First-principles data

OsRb₃Cl₈ (P6₃mc) by r2SCAN+rVV10 -> cell volume per atom 28.7 Å³/atom
ZnSbF₇ (Imma) by r²SCAN -> electron effective mass along a 0.67 m0, effective electron mass in the b direction 0.69 m0, electron effective mass along the c axis 0.91 m0
Al₃Au₈Ag₂ (Cmmm) by r²SCAN -> E_f -0.16 eV/atom
PtPd₂Ge (Fmmm) by r²SCAN -> electronic DOS at the Fermi energy 0.15 per eV per atom